DFT results

compound  space group  method  yttrium 4d density of states at the Fermi energy per eV per yttrium atom  scandium 3d density of states at the Fermi energy per eV per scandium atom  hafnium 5d density of states at the Fermi energy per eV per hafnium atom  phosphorus 3p density of states at the Fermi energy per eV per phosphorus atom
YScHf2P4  P2/m  DFT (r2SCAN)  0.35  0.49  0.69  0.11